Within DFT (r2SCAN), MgAlB [F$\bar{4}$3m, cubic] is found to have a width of the hyperbolic range of photon energy of 0.00 eV, a chroma C* of 7, a lightness L* of 68, a redness a* of 1, a yellowness b* of -7 and a share of sunlight that a flat surface absorbs of 64 %.
cuprostibite (Cu$_2$Sb) was studied in DFT-PBEsol, where its phonon-limited resistivity at 300 K along the best direction equals 8.60 μΩ cm, its ratio of the highest to the lowest resistivity by direction equals 1.20, its phonon-limited resistivity at 77 K by Ziman's formula equals 1.73 μΩ cm, its rise of the phonon-limited resistivity with temperature at 300 K equals 0.35 % per K, its Drude lifetime of the electrons at 300 K equals 12.4 fs and its plasma energy in PBEsol equals 6.59 eV.
Within r2SCAN+rVV10, Lu3As2Te [P63/mmc] is found to have a net magnetic moment of 0.0 μB/atom.
LiMnSb [R$\bar{3}$m, rhombohedral] was studied in DFT (r2SCAN), where its largest atomic moment equals 4.26 μB, its magnetisation equals 0.00 T and its lead of parallel spins over the best other order equals -226 meV per magnetic atom.
anti-K2NiF4-type Ca$_4$Bi$_2$O was studied in DD-r2SCANH with spin-orbit coupling, where its calculated band gap equals 1.1 eV.
Within DFT-PBEsol, Ca$_5$SnSb$_2$ [I4/mcm, tetragonal] is found to have a volume of 29 Å³/atom.
KNaTl$_2$Se$_4$ [I422, tetragonal] was studied in r2SCAN+rVV10, where its lowest optical vibration equals 34 cm⁻¹, its highest vibration at Γ, with the longitudinal shift equals 202 cm⁻¹ and its frequency of Na in step with its own copies equals 82 cm⁻¹.
Within DFT-PBEsol, Pb$_3$SF$_4$ [P2/m, monoclinic] is found to have a density of 7.90 g/cm³.
NaMg2RhPd2 [P4/mmm] was studied in DFT-PBEsol, where its formation energy equals -0.4 eV/atom.
Tl2CuScCl6 [Fm-3m] was studied in DFT (r2SCAN), where its electron mass in the lightest direction equals 2.315 mₑ, its electron mass in the heaviest direction equals 2.315 mₑ, its density-of-states mass of the electrons equals 4.894 mₑ, its electrons' distance to the next band at their edge equals 0.22 eV, its hole mass in the lightest direction equals 2.309 mₑ and its hole mass in the heaviest direction equals 2.309 mₑ.
Rb$_2$Ga$_{12}$Se$_{13}$ [Amm2, orthorhombic] was studied in r2SCAN+rVV10, where its density equals 4.75 g/cm³, its energy above competing phases equals 89 meV/atom and its cohesive energy equals 3.41 eV/atom.
SrCu$_2$O$_3$ [Pmmm, orthorhombic] was studied in r2SCAN, from the optical spectrum, where its plasma energy of the free electrons equals 4.29 eV.